DFT results

Crystal	Symmetry	Functional	Result
Hf2TiInN	P4/mmm, #123	DFT-r2SCAN	number of electrons in occupied 5d states per Hf atom 3.0; mean energy of the filled hafnium 5d states measured from the Fermi level -2.72 eV; number of electrons in occupied 3d states per Ti atom 2.7; mean energy of the filled titanium 3d states measured from the Fermi level -2.04 eV; number of electrons in occupied 5s states per In atom 1.1; mean energy of the filled indium 5s states measured from the Fermi level -7.11 eV
K2NiTiSe4	C2/c	r²SCAN+rVV10	number of electrons in occupied 3p states per K atom 6.0; barycentre of the filled part of the K 3p band referenced to the valence band edge Ev -13.57 eV; number of electrons in occupied 3d states per Ni atom 8.5; barycentre of the filled part of the Ni 3d band referenced to the valence band edge Ev -2.36 eV; number of electrons in occupied 3d states per Ti atom 2.8; barycentre of the filled part of the Ti 3d band referenced to the valence band edge Ev -1.81 eV
YRh6Sb4	P-6m2, #187	DFT-r2SCAN	number of electrons in occupied 4d states per Y atom 2.1; mean energy of the filled yttrium 4d states measured from the Fermi level -2.99 eV; number of electrons in occupied 4d states per Rh atom 8.5; mean energy of the filled rhodium 4d states measured from the Fermi level -2.69 eV; number of electrons in occupied 5s states per Sb atom 1.5; mean energy of the filled antimony 5s states measured from the Fermi level -10.70 eV
La4Pd12Zn	Im-3m, #229	DFT-r2SCAN	number of electrons in occupied 3d states per Zn atom 10; mean energy of the filled zinc 3d states measured from the Fermi level -7.29 eV
hilgardite-type Sr2B5O9Cl	-	DFT-r2SCAN	number of electrons in occupied 2p states per B atom 1.1; barycentre of the filled part of the B 2p band referenced to the valence band edge Ev -5.02 eV; number of electrons in occupied 2p states per O atom 5.0; barycentre of the filled part of the O 2p band referenced to the valence band edge Ev -2.84 eV; number of electrons in occupied 3p states per Cl atom 5.8; barycentre of the filled part of the Cl 3p band referenced to the valence band edge Ev -1.44 eV
Tl(BF4)F	P-1, #2	DFT-r2SCAN	number of electrons in occupied 2p states per F atom 5.5; barycentre of the filled part of the F 2p band referenced to the valence band edge Ev -3.28 eV
YbMg2RuH8	P-3m1	DFT-r2SCAN	number of electrons in occupied 5d states per Yb atom 1.6; barycentre of the filled part of the Yb 5d band referenced to the valence band edge Ev -5.42 eV; number of electrons in occupied 4f states per Yb atom 13.9; barycentre of the filled part of the Yb 4f band referenced to the valence band edge Ev -0.17 eV; number of electrons in occupied 4d states per Ru atom 7.8; barycentre of the filled part of the Ru 4d band referenced to the valence band edge Ev -4.61 eV
Sr2CuGeSi2	Fmmm	DFT-r2SCAN	number of electrons in occupied 3p states per Si atom 3.4; mean energy of the filled silicon 3p states measured from the Fermi level -2.75 eV
FeTi(PO4)2	P21/m	r²SCAN+U	number of electrons in occupied 3d states per Fe atom 6.2; barycentre of the filled part of the Fe 3d band referenced to the valence band edge Ev -3.17 eV; number of electrons in occupied 3d states per Ti atom 1.9; barycentre of the filled part of the Ti 3d band referenced to the valence band edge Ev -5.41 eV; number of electrons in occupied 3p states per P atom 1.0; barycentre of the filled part of the P 3p band referenced to the valence band edge Ev -7.00 eV
Pd5ZnP	P4/mmm, #123	DFT-r2SCAN	number of electrons in occupied 4d states per Pd atom 9.3; mean energy of the filled palladium 4d states measured from the Fermi level -2.81 eV; number of electrons in occupied 3d states per Zn atom 10; mean energy of the filled zinc 3d states measured from the Fermi level -6.77 eV; number of electrons in occupied 3p states per P atom 3.4; mean energy of the filled phosphorus 3p states measured from the Fermi level -5.18 eV
K3Sr2BiO6	C2/m, #12	DFT-r2SCAN	number of electrons in occupied 2p states per O atom 5.2; barycentre of the filled part of the O 2p band referenced to the valence band edge Ev -0.88 eV
Cs2PtPo2	Immm, #71	r²SCAN+rVV10	number of electrons in occupied 5p states per Cs atom 6.0; barycentre of the filled part of the Cs 5p band referenced to the valence band edge Ev -9.32 eV; number of electrons in occupied 5d states per Pt atom 9.1; barycentre of the filled part of the Pt 5d band referenced to the valence band edge Ev -2.32 eV; number of electrons in occupied 6p states per Po atom 4.7; barycentre of the filled part of the Po 6p band referenced to the valence band edge Ev -2.11 eV